| Compound | Case | Method | Theoretical band-gap energy [eV] |
|---|---|---|---|
| MoSe<sub>2</sub> | 2D sheet, uniaxial strain of +2.4% in the sheet plane, transverse to the shortest primitive vector | HSE06@PBE | 1.80 |